Simulation summary

With harmonic transition-state theory on optB88-vdW//rev-vdW-DF2, we obtain for the surface reaction CH3O_ads → HCHO_ads + H_ads on single-crystal Ru(10-15) (remark: the same calculation in rev-vdW-DF2 missed its lab check on barriers) a lg(k_fwd/s⁻¹) at 200 °C of 6.9, a lg(k_fwd/s⁻¹) at 300 °C of 7.9, a lg(k_fwd/s⁻¹) at 400 °C of 8.5 and a log10(k_rev/s⁻¹) at 300 °C, per site at unit coverages of 6.6. Calculations on the surface reaction OCH(O)NCHO_ads → NCHO_ads + HCOO_ads over Cu(111) with harmonic transition-state theory on optB88-vdW//rev-vdW-DF2 (remark: the same calculation in rev-vdW-DF2 missed its lab check on barriers) yield a lg(k_fwd/s⁻¹) at 200 °C of 9.0, a lg(k_fwd/s⁻¹) at 300 °C of 9.8, a lg(k_fwd/s⁻¹) at 400 °C of 10.3 and a log10(k_rev/s⁻¹) at 300 °C, per site at unit coverages of 3.4. With harmonic transition-state theory on r2SCAN+rVV10//rev-vdW-DF2, we obtain for decomposition of adsorbed CH2NH2 to adsorbed CH2 and adsorbed NH2 on Al/Ir-terminated IrAl(110) (remark: the same calculation in rev-vdW-DF2 missed its lab check on barriers) a lg(k_fwd/s⁻¹) at 200 °C of 2.4, a lg(k_fwd/s⁻¹) at 300 °C of 4.3, a lg(k_fwd/s⁻¹) at 400 °C of 5.6 and a log10(k_rev/s⁻¹) at 300 °C, per site at unit coverages of 3.8. With harmonic transition-state theory on r2SCAN+rVV10//rev-vdW-DF2, we obtain for the reaction Rh(MeCp)* + H* → Rh* + MeCpH* on Rh(211) (MeCpH: 1-methylcyclopentadiene) (remark: the same calculation in rev-vdW-DF2 missed its lab check on barriers; the saddle is only one stage's, and another may be higher; the barrier may be too low, as DFT didn't follow the whole path; DFT didn't follow the whole path; the slab's lower magnetic state isn't used) a log₁₀(k1/s⁻¹), forward step, per site with θ = 1 for each adsorbed reactant, T = 200 °C of -5.0, a log₁₀(k1/s⁻¹), forward step, per site with θ = 1 for each adsorbed reactant, T = 300 °C of -2.0, a log₁₀(k1/s⁻¹), forward step, per site with θ = 1 for each adsorbed reactant, T = 400 °C of 0.1 and a log10(k_rev/s⁻¹) at 300 °C, per site at unit coverages of 3.4. With harmonic transition-state theory on r2SCAN+rVV10//rev-vdW-DF2, we obtain for MoO2Br2* + Al* -> MoO2Br* + AlBr* on Mo (321) (remark: the same calculation in rev-vdW-DF2 missed its lab check on barriers; the barrier may be too low, as DFT didn't follow the whole path) a log₁₀(k1/s⁻¹), forward step, per site with θ = 1 for each adsorbed reactant, T = 200 °C of 6.3, a log₁₀(k1/s⁻¹), forward step, per site with θ = 1 for each adsorbed reactant, T = 300 °C of 7.5, a log₁₀(k1/s⁻¹), forward step, per site with θ = 1 for each adsorbed reactant, T = 400 °C of 8.3 and a log10(k_rev/s⁻¹) at 300 °C, per site at unit coverages of 6.1. Calculations on bond scission in Mo(NH2)(CO)2* to give Mo(CO)2* and NH2* on a β-Mo2N(001) slab terminated by Mo and N atoms with harmonic transition-state theory on r2SCAN+rVV10//rev-vdW-DF2 (remark: the same calculation in rev-vdW-DF2 missed its lab check on barriers; the surface itself rearranges) yield a lg(k_fwd/s⁻¹) at 200 °C of -3.3, a lg(k_fwd/s⁻¹) at 300 °C of -0.5, a lg(k_fwd/s⁻¹) at 400 °C of 1.4 and a log10(k_rev/s⁻¹) at 300 °C, per site at unit coverages of 3.1. Calculations on the surface reaction CH3OH_ads → CH3_ads + OH_ads over Ir(211) with harmonic transition-state theory on RPBE//rev-vdW-DF2 yield a lg(k_fwd/s⁻¹) at 200 °C of -3.4, a lg(k_fwd/s⁻¹) at 300 °C of -0.6, a lg(k_fwd/s⁻¹) at 400 °C of 1.4, a log10(k_rev/s⁻¹) at 300 °C, per site at unit coverages of -10.8 and a log10 of the reaction probability per gas-surface collision at 300 °C of -14.8. With harmonic transition-state theory on optB88-vdW//rev-vdW-DF2, we obtain for the reaction Ta(NH)I* + H* → Ta(NH)* + HI* on N-terminated ε-TaN(10-11) (remark: the same calculation in rev-vdW-DF2 missed its lab check on barriers; only an estimate, as no saddle converged) a log₁₀(k1/s⁻¹), forward step, per site with θ = 1 for each adsorbed reactant, T = 200 °C of -13.3, a log₁₀(k1/s⁻¹), forward step, per site with θ = 1 for each adsorbed reactant, T = 300 °C of -8.5 and a log₁₀(k1/s⁻¹), forward step, per site with θ = 1 for each adsorbed reactant, T = 400 °C of -5.1. With harmonic transition-state theory on RPBE//rev-vdW-DF2, we obtain for the elementary step AlI* → Al* + I* on Al/Ni-terminated NiAl(110) a lg(k_fwd/s⁻¹) at 200 °C of 2.3, a lg(k_fwd/s⁻¹) at 300 °C of 4.1, a lg(k_fwd/s⁻¹) at 400 °C of 5.3, a log10(k_rev/s⁻¹) at 300 °C, per site at unit coverages of 11.5 and a log10 of the reaction probability per gas-surface collision at 300 °C of 0.0. Calculations on the reaction Ir(C2H4)(Cp)* → Ir(C2H4)* + (Cp)* on Si-terminated IrSi(011) (axes b < a < c) with harmonic transition-state theory on RPBE//rev-vdW-DF2 yield a lg(k_fwd/s⁻¹) at 200 °C of 7.3, a lg(k_fwd/s⁻¹) at 300 °C of 8.2, a lg(k_fwd/s⁻¹) at 400 °C of 8.9 and a log10(k_rev/s⁻¹) at 300 °C, per site at unit coverages of 6.9. With harmonic transition-state theory on RPBE//rev-vdW-DF2, we obtain for the reaction Mo(cyclo[CCHCHCHCH])* → Mo* + cyclo[CCHCHCHCH]* on Si-terminated tetragonal MoSi2(112) a lg(k_fwd/s⁻¹) at 200 °C of -15.6, a lg(k_fwd/s⁻¹) at 300 °C of -10.4, a lg(k_fwd/s⁻¹) at 400 °C of -6.7 and a log10(k_rev/s⁻¹) at 300 °C, per site at unit coverages of 8.2. With harmonic transition-state theory on r2SCAN+rVV10//rev-vdW-DF2, we obtain for the reaction Cu(hfac)(vtms)* → Cu(hfac)* + vtms* on Al-terminated θ-CuAl2(001) precovered with 15.9 Al per nm² (1.83 nm² cell, hfac: hexafluoroacetylacetonate, vtms: vinyltrimethylsilane, SiC5H12) (remark: the same calculation in rev-vdW-DF2 missed its lab check on clean surfaces' barriers; the surface itself rearranges; a bond is so stretched that an adsorbate may be little more than its pieces; an adsorbed state may be short-lived; it may split as it lands; only an estimate, as no saddle converged; may be too fast, as any rise to the separated fragments isn't counted; further bonds break past the saddle) a lg(k_fwd/s⁻¹) at 200 °C of 10.0, a lg(k_fwd/s⁻¹) at 300 °C of 10.5 and a lg(k_fwd/s⁻¹) at 400 °C of 10.9.